Calculated properties

According to PBEsol, a neutral titanium antisite on the aluminum site (TiAl) in Al2Ni2RhIrTi2 (P-4m2, tetragonal) (32-atom simulation cell, with respect to the elemental phases) has a formation energy of 0.87 eV.
At the OFR2 level, a neutral Ru-on-La antisite in La2Ru3Ni (R-3m) (24-atom cell, from the pure elements) (remark: doubtful: it includes the strain energy of another functional's geometry) shows a formation energy of 3.09 eV.
At the r²SCAN+D4 level, a neutral Rb vacancy in RbK3Na2As2 (P3m1) (32-atom cell, from the pure elements) shows a formation energy of 1.15 eV.
According to PBEsol, a neutral molybdenum antisite on the tungsten site (MoW) (site 1 of 3) in MoW3TaN5 (P3m1, trigonal) (40-atom simulation cell, with respect to the elemental phases) has a formation energy of -0.46 eV.